Calculated properties

According to rev-vdW-DF2, a sheet of α-PbO [P4/nmm] (3 layers) has an electron affinity of 2.71 eV.
At the r2SCAN+rVV10 level, InBP₂(112̄0) surface [R3m] (film 7.2 angstroms in thickness) shows an electron affinity of 4.44 eV.
At the HSE06@PBE level, a sheet of β-GaSe [P63/mmc] (3 layers) shows an electron affinity of 3.70 eV. When GaSe (phase not stated) is measured, the electron affinity is 3.35 eV.
At the DFT (PBE) level, the (100) surface of HfO2 [Pca21] (5.2 Å film) shows an electron affinity of 3.10 eV. In experiments on HfO2 (phase not stated), the electron affinity is 2.7 eV.
According to LAK, an ultrathin sheet of HPbOCl [C2/m] (1-layer slab) has an electron affinity of 2.16 eV.
According to r2SCAN meta-GGA, ruthenium disulphide(001) surface [Pnnm] (film 9.0 angstroms in thickness) has an electron affinity of 4.83 eV.
According to WC, an ultrathin sheet of ordered GaTe₀.₂₅Se₀.₂₅S₀.₅ has an electron affinity of 3.69 eV.
At the PW91 level, a (110) film of MgTe (about 12 Å thick, with Se for the outermost Te) shows an electron affinity of 3.99 eV.
According to DFT-LDA, the (0001) surface of α-quartz GeO2 [P3121] (7.5 Å film) has an electron affinity of 5.55 eV.
At the r2SCANh level, the (11-20) surface of HgSnCO [R3m] (7.2 Å film) shows an electron affinity of 4.41 eV.
According to DFT (PBE), rock-salt potassium fluoride(001) surface (film 16.3 angstroms in thickness) has an electron affinity of 0.80 eV.
According to PBE+D3(BJ), an ultrathin sheet of aluminum oxide chloride [Pmmn] (N = 3 layers) has an electron affinity of 2.11 eV.